{"formula": "bixbyite indium(III) oxide", "case": "complex formed by an interstitial hydrogen atom and a substitutional zinc impurity at the indium site, In site type: 6 × O at mean 2.19 Å, spin polarization 1 μB at q = +1 and 0 μB at q = 0, metastable minimum used for q = +1", "xc": "HSE06", "remark": "the host also self-traps holes; such energies were too low in their lab check", "vertical optical transition energy for hole ionization at q = +1 [eV]": 0.89}
{"formula": "beta-Si3N4", "sg": "P63/m", "case": "Ge on Si's site next to interstitial H, net spin 1 μB at charge -2 and 0 μB at charge -3, in a metastable form at charge -3", "xc": "DD-r2SCAN", "remark": "it has rearranged away from the named sites; one charge is never the lowest (negative U); the pair isn't bound at some charges; such values missed their lab check", "vertical photoionization energy for electron emission from charge state -3 [eV]": 1.64, "vertical luminescence energy for valence-band hole capture, initial defect charge -3 [eV]": 5.31}
{"formula": "monoclinic HfO2", "sg": "P21/c", "case": "C on O's site next to La on Hf's site, on the O site with 4 Hf neighbours at a mean 2.20 Å, net spin 0 μB at charge -1 and 1 μB at charge -2, in a metastable form at charge -2", "xc": "HISS", "remark": "a lower electronic state was found; such values missed their lab check", "vertical photoionization energy for electron emission from charge state -2 [eV]": 4.22}
{"formula": "HfZrO4", "sg": "Pc", "case": "Si on Hf's site next to a vacancy of O, on the O site with 2 Hf + 1 Zr neighbours at a mean 2.11 Å, net spin 1 μB at charge -1 and 0 μB at charge -2", "xc": "HISS", "remark": "it has rearranged away from the named sites; such values missed their lab check", "vertical photoionization energy for electron emission from charge state -2 [eV]": 2.02}